1. SnNiTbLi (F-43m): DFT-PBEsol enthalpy of formation -0.60 eV per atom